Calculated properties

DFT-HSE06 run on HfGeZrTiO8 (#6) (remark: doubtful: it includes the strain energy of another functional's geometry) finished: ΔH_mix relative to Hf2ZrTiO8 (P2/m) and Ge2ZrTiO8 (P2/m) = 11.52 meV/atom
rev-vdW-DF2 run on NbSSe (#164), iron atom occupying a niobium lattice site (Fe_Nb), 1/8 substitution (remark: doubtful) finished: a-axis lattice constant = 3.358 Å, lattice parameter c = 12.26 Å, average distance from the impurity site to the 6 nearest atoms = 2.414 Å, relative change in volume per atom = -1.595 %
DFT-PBEsol run on Fe2Co3PtNi2 (#47) finished: a-axis lattice constant = 3.584 Å, cell length b = 3.598 Å, lattice parameter c = 6.993 Å
DFT-PBE run on (10-10)-oriented YAuSn surface (#186), 12.2 Å thick layer finished: density of electronic states g(E) within roughly 0.2 eV on either side of the Fermi level = 0.474 states/eV per atom